- trigonal GePdPt in P3m1: DFT (LDA) theoretical band gap 0.00 eV
- tetragonal MoPd₆Zn in P4/mmm: r²SCAN+SOC density of states within about 0.4 eV of the Fermi level 0.571 states/eV per atom
- rhombohedral O₂SnV in R3̄m: DFT (PBEsol) volume 13.3 Å³/atom
- tetragonal NiSnZr₄ in P4/mcc, cadmium substituting for tin (CdSn), 1 in 4: DFT (r2SCAN) density of states within about 0.4 eV of the Fermi level 1.166 states/eV per atom
- orthorhombic Cl₅FeTl₃ in Fmmm, neutral thallium vacancy (VTl) (9-fold site), 36-atom cell, from the pure elements: MS1 (remark: doubtful: it includes the strain energy of another functional's geometry) formation energy 1.05 eV
- tetragonal Cu₂FeRh in I4̄m2, (100) surface, 3.7 Å film: hybrid DFT (HSE06) (remark: doubtful) spin polarisation near the Fermi level -2.22 %
- trigonal CdHgS₂ in P3m1: HSE12s theoretical smallest direct gap 1.241 eV
- orthorhombic AgSSe₂SrY in Cmcm: PET-OMat-S (machine-learned potential) shear modulus (Hill average) 25.48 GPa, Young's modulus (Hill average) 65.09 GPa, Poisson's ratio (Hill average) 0.277, longitudinal speed of sound in a polycrystal 3.953 km/s, transverse speed of sound in a polycrystal 2.195 km/s, elastic Debye temperature 249.5 K
- B2 ruthenium monosilicide, lithium substituting for ruthenium (LiRu), 1 in 16: r²SCAN+SOC (remark: doubtful: it includes the strain energy of another functional's geometry) substitution energy 1.84 eV
- rhombohedral Ca₂Ir₃O₈ in R3̄m, neutral iridium vacancy (VIr), 26-atom cell: OFR2 density of states within about 0.4 eV of the Fermi level 0.667 states/eV per atom
- tetragonal AlCuGa in P4/nmm, neutral copper antisite on the aluminum site (CuAl), 24-atom cell: DFT (r2SCAN) mean outward shift of the defect site's first shell of neighbours 0.024 Å, largest shift of a host atom 0.055 Å
- monoclinic AlKO₆Ti₂ in C2/c, (110) surface, 13.5 Å film: DFT (PBEsol) surface energy 0.66 J/m2
- rutile SnO2 in P42/mnm, (101) surface, 8.0 Å film: PBEsol+D3(BJ) ionization energy 6.99 eV; vs observed: SnO2 (P42/mnm): ionisation energy = 7.9 eV
- orthorhombic CuSn₂ in Pnma, (100) surface, 8.0 Å film: hybrid DFT (HSE06) theoretical band gap 0.00 eV
- tetragonal Be₂P₂Ra in I4/mmm: hybrid DFT (HSE06) theoretical band gap 0.96 eV
- Mg2Pb5S5Se2 in Cm, neutral Se vacancy (next to 6 Mg), 42-atom cell: DFT (r2SCAN) mean outward shift of the defect site's first shell of neighbours 0.296 Å, largest shift of a host atom 0.320 Å